Crystal  Space group  Method  Remark  Formation energy per atom [eV per atom]  experiment
SC16 gallium monoarsenide  Pa-3  WC  doubtful: it includes the strain energy of another functional's geometry  -0.2  GaAs (F-43m): formation enthalpy = -17 kcal/mol (298 K)